DFT results

Crystal; Space group; Method; Remark; Result
C8H8CaO8; P-1; r²SCAN+rVV10; -; "occupation n_1s per H atom 0.4; normalized first moment of the occupied H 1s projected density of states about the VBM -7.34 eV; occupation n_2p per C atom 2.4; normalized first moment of the occupied C 2p projected density of states about the VBM -5.45 eV; occupation n_2p per O atom 4.8; normalized first moment of the occupied O 2p projected density of states about the VBM -4.35 eV"
Ir5ZnAl4; P4/mmm; r2SCAN; -; "unscreened plasma energy of the conduction electrons 4.95 eV; minimum principal-axis bare plasma energy ħω_p,min 4.61 eV; lowest plasmon frequency 23.88 eV; solar absorptance αs (opaque) 47 %; daylight transmittance of a 10 nm film 32 %; hyperbolic window width 0.00 eV"
TaNbInC; P-3m1; r2SCAN; metallic, and in good metals electrons carry most of the heat; "Wiedemann–Franz electronic thermal conductivity at 300 K 30 W/m-K; bulk/shear modulus ratio 1.66; longitudinal sound velocity 5.50 km/s; shear sound velocity 3.18 km/s; vm 3.53 km/s; Debye characteristic temperature 420 K; κL,min 1.1 W/m-K"
Sr2CaPt4Sb3; P-4m2; r2SCAN; -; "NN Pt–Sb separation 2.59 Å; NN Ca–Pt separation 2.80 Å; NN Sr–Pt separation 3.44 Å"
RuRh5Pt6; Immm; r2SCAN; -; resistivity–mean free path product along the worst axis 7.88 ×10⁻¹⁶ Ω m²
TbRhIn; P-62m; r2SCAN; -; bulk modulus B0 107 GPa
RhCu8; I4/mmm; r2SCAN; -; "modulus of rigidity 55.5 GPa; tensile modulus 151 GPa; Poisson's ratio 0.36; crystallographic density Dx 9.60 g/cm3; modulus of hydrostatic compression 175 GPa; elastic anisotropy index Aᵁ 2.0"
K2LaNb5O15; P4/mbm; r2SCAN; -; "electron effective mass mn* (density of states) 2.8 m_e; Nc at 300 K 1.2e+20 cm⁻³; CB1–CB2 separation 0.00 eV; effective hole mass 3.3 m_e; density of states effective mass of holes 5.6 m_e; 300 K effective density of valence-band states NV 3.3e+20 cm⁻³"
Sr2InHfO6; P21/c; r2SCAN; -; "average Bader volume of Sr 16.4 Å^3; average Bader volume of In 11.1 Å^3; average Bader volume of Hf 9.7 Å^3; average Bader volume of O 14.2 Å^3"
Y8C4O3; C2/m; r2SCAN; -; "orbital-resolved DOS at EF for Y 4d (eV⁻¹ per Y atom) 0.24; orbital-resolved DOS at EF for C 2p (eV⁻¹ per C atom) 0.16; orbital-resolved DOS at EF for O 2p (eV⁻¹ per O atom) 0.009"
SrCuBiAs; P4/nmm; r²SCAN+rVV10; -; "average net Bader charge per Sr atom 1.40 e; average net Bader charge per Cu atom 0.09 e; average net Bader charge per Bi atom -0.45 e; average net Bader charge per As atom -1.04 e"
Ca2CeVO6; P21/c; r²SCAN+U; -; "absolute value of the nuclear quadrupole coupling constant of vanadium 6.36 MHz; position of the highest-frequency peak in the vanadium NQR spectrum 1.34 MHz"